## amorphous form of InGaZnO4, Zn atom (bonded to 4 O; 2.70 Å from the defect) at interstitial H (charge -1; as H on metal; nearest metals Zn at 1.6 Å, Ga at 1.9 Å, Zn at 2.7 Å, Zn at 3.0 Å and Zn at 3.6 Å)
LAK on r2SCAN geometries results
remark: such values missed their lab check; a learned potential made the glass; usually not the lowest form at this charge
⁶⁷Zn NQCC (C_Q): -30.3 MHz